Computed values

Formula & Symmetry & System & Method & Remark & Result & experiment \\
\hline
ThAlGa$_{3}$BaN$_{6}$ & No. 1 & - & r²SCAN & - & e$_{33}$,max 1.17 C/m2; largest d$_{33}$ over all crystal orientations 13.6 pC/N; maximum longitudinal piezoelectric voltage coefficient 68.6 mV m/N; max. piezoelectric shear coefficient d$_{shear}$ 30.2 pC/N; hydrostatic piezoelectric strain constant 1.9 pC/N; max. k_t² 3.7 % & - \\
orthorhombic ordered Ge$_{0.125}$Si$_{0.875}$O$_2$ & Cmmm & - & HSE06 & - & V/N 7.9 Å^3/atom & - \\
tetragonal Ni$_2$PtSb & I4/mmm & - & r²SCAN & - & density ρ 12.74 g/cm^3; energy relative to competing phases 105 meV atom⁻¹; cohesive energy 4.50 eV per atom; DOS(E$_F$) 0.65 per eV per atom & - \\
monoclinic Zr$_4$Nb$_4$Ni & C2/m & - & r²SCAN & - & ΔH$_f$ -0.07 eV per atom & - \\
monoclinic PbAs$_2$Te$_4$ & C2/m & - & r2SCAN+rVV10 & - & V/N 31.7 Å^3/atom & - \\
monoclinic CsHgF$_4$ & C2/c & - & HSE06, on the structure from r2SCAN+rVV10, of the electrons alone, at long wavelengths & - & refractive index anisotropy (Δn) 0.147; n 1.708 & - \\
tetragonal CsAu$_3$Ga$_4$ & P4/mmm & - & r2SCAN+rVV10 & - & net spin moment 0.00 Bohr magnetons per atom & - \\
trigonal MoTc & P-3m1 & (11-20) surface & r2SCAN+rVV10 & - & surface energy per unit area 3.22 J m⁻² & - \\
tetragonal Be$_3$As$_2$Se$_2$ & I4$_1$/amd & - & r²SCAN & - & net spin moment 0.00 Bohr magnetons per atom & - \\
CaTi2O4-type MgCr$_2$O$_4$ & - & - & r2SCAN+U & - & shear elastic modulus 105 GPa; elastic modulus 268 GPa & - \\
Cs4HgGa12Sb6P4 & I-43m & - & HSE06 & - & ΔH$_f$ -0.35 eV per atom & - \\
Ba4AlNbO8 & Cmmm & - & r²SCAN & - & ΔH$_f$ -3.13 eV per atom & - \\
ThIrSb & F-43m & temperature: 900, carriers: holes, doping: 19 & AMSET, without screening, in r2SCAN with spin-orbit coupling & - & hole mobility at 900 K (AMSET) 19 cm2/V·s; AMSET-predicted Seebeck coefficient α at n$_h$ = 10¹⁹ cm⁻³ and T = 900 K 185 uV/K; (S²σ)_max for hole doping (AMSET, T = 900 K) 96.0 μW/(cm K²) & - \\
chalcopyrite LiInTe2 & I-42d & gap: HSE06, wavelength: 248, period: 100, width: 30, height: 150 & r2SCAN with the gap of HSE06, with independent particles & - & real part of the film's complex refractive index at 248 nm 2.58; imaginary refractive index k of the film at 248 nm 1.42 & - \\
tetragonal Cs$_2$Tl$_8$Al$_{10}$HfGe$_9$O$_{40}$ & P-4 & - & HSE06 & without LO-TO splitting & highest optical phonon frequency at Γ 976 1/cm & - \\
tetragonal CdZnGeSiAs$_4$ & I-4 & - & r²SCAN & - & bulk modulus B 68 GPa & - \\
hexagonal Mg$_2$ZnN$_2$ & P6$_3$/mmc & temperature: 300, grain: 20 & r²SCAN & - & LTC in the direction of easiest heat flow at 300 K from the phonon Boltzmann equation at the r2SCAN level 16.79 W/m-K; directionally averaged lattice thermal conductivity κ$_l$ at 300 K for a monoisotopic composition (Peierls–Boltzmann equation, r2SCAN) 15.70 W/m-K; proportion of heat-carrying phonon scattering due to four-phonon interactions in an r2SCAN BTE calculation at 300 K 3.6 %; phonon mean free path at 50% cumulative lattice thermal conductivity at 300 K (BTE, r2SCAN) 35.8 nm; aa component of the lattice thermal conductivity tensor at 300 K (BTE with r2SCAN force constants) 16.79 W/m-K; lattice contribution to the thermal conductivity along b at 300 K (Boltzmann transport, r2SCAN meta-GGA) 16.79 W/m-K & - \\
orthorhombic Li$_2$Si$_2$O$_5$ & Imm2 & - & r²SCAN & - & shear elastic modulus 39 GPa; elastic modulus 99 GPa & Li2Si2O5 (amorphous): shear modulus 30 GPa, Young's modulus 81.1 GPa \\
triclinic Cu$_2$Ti$_3$Nb$_2$O$_{12}$ & P-1 & - & DD-r2SCANH with spin-orbit coupling & - & computed bandgap energy 2.26 eV & - \\
SnGeSi2 & I-42d & temperature: 300 & HSE06 & - & largest principal value of the lattice thermal conductivity tensor at 300 K (HSE06, phonon BTE) 59.05 W/m-K; average lattice thermal conductivity without isotope scattering at 300 K from the Boltzmann transport equation using HSE06 72.97 W/m-K; 4-phonon scattering normalised by total scattering for heat-transporting modes at 300 K (phonon Boltzmann equation, HSE06 hybrid DFT) 9.7 %; mean free path above which phonons carry half of the heat at 300 K (Boltzmann transport, HSE06) 702.6 nm; phonon thermal conductivity along a at 300 K from the BTE with HSE06 force constants 59.05 W/m-K; lattice thermal conductivity κ$_b$ at 300 K from HSE06 BTE calculations 59.05 W/m-K & - \\
rhombohedral Na$_{11}$LiAl$_4$F$_{24}$ & R-3 & - & r²SCAN & - & net spin moment 0.00 Bohr magnetons per atom & - \\
tetragonal Nb$_5$BeZn$_2$ & I4/mcm & - & r²SCAN & - & ΔH$_f$ -0.09 eV per atom & - \\
orthorhombic ZnRu$_2$Te$_5$ & Imm2 & - & HSE06 & - & computed direct gap E$_g$^dir 1.33 eV & - \\
hexagonal Hf$_3$Sn & P6$_3$/mmc & - & r²SCAN & - & V/N 21.5 Å^3/atom & - \\
orthorhombic Nb$_3$O$_7$F & Pmmn & (1 0 0) surface & r²SCAN & - & surface energy per unit area 0.63 J m⁻² & - \\
orthorhombic Ca$_6$FeN$_5$ & Pbcm & - & r²SCAN & - & ΔH$_f$ -0.95 eV per atom & - \\
tetragonal V$_2$Co$_3$Sn$_2$ & P-4m2 & - & r²SCAN & - & net spin moment 0.43 Bohr magnetons per atom & - \\
tetragonal Mn$_5$Sn$_7$ & I4mm & (2 1 1) surface & r²SCAN & - & surface energy per unit area 0.73 J m⁻² & - \\
orthorhombic LiBO$_2$ & Pna2$_1$ & - & r²SCAN & - & bulk modulus B 169 GPa & - \\
tetragonal Re$_2$Al & I4/mmm & - & r²SCAN & - & shear elastic modulus 154 GPa; elastic modulus 390 GPa & - \\
tetragonal BiIn$_2$S$_4$ & P4/nnc & - & r²SCAN & - & V/N 28.3 Å^3/atom & - \\
orthorhombic FeOF & Pmn2$_1$ & temperature: 300, grain: 50 & r2SCAN+U & without scattering by spins & largest eigenvalue of κ$_{lat}$ (r2SCAN+U, phonon BTE, T = 300 K) 9.63 W/m-K; average κ$_L$ at 300 K without isotope scattering (r2SCAN+U, phonon BTE) 7.39 W/m-K; κ$_{ph}$,a (300 K, r2SCAN+U BTE) 9.63 W/m-K; r2SCAN+U phonon thermal conductivity in the b direction at 300 K from the Boltzmann transport equation 5.63 W/m-K; κ$_{ph}$ ∥ c (300 K, BTE, r2SCAN with Hubbard U) 6.87 W/m-K & - \\